{"compound": "trigonal HgZrTeO6", "space_group": "P-31c", "method": "r²SCAN shifted to the HSE06 gap", "refractive index at 589 nm (across c)": 2.15, "refractive index at 589 nm (along c)": 2.06}
{"compound": "tetragonal ScTi2SnN", "space_group": "P4/mmm", "method": "r2SCAN", "mean Bader charge (Sc) [e]": 1.45, "mean Bader charge (Ti) [e]": 1.18, "mean Bader charge (Sn) [e]": -1.79, "mean Bader charge (N) [e]": -2.02}
{"compound": "Sc6RuPt5", "space_group": "Cmmm", "method": "r2SCAN", "permittivity at 633 nm (ε1)": -6.0, "permittivity at 633 nm (ε2)": 9.1}
{"compound": "hexagonal CmNi2Pt3", "space_group": "P6/mmm", "method": "r2SCAN", "electrons per atom (filled shells, Pt 5d)": 8.9, "band centre from the Fermi level (filled shells, Pt 5d) [eV]": -3.78}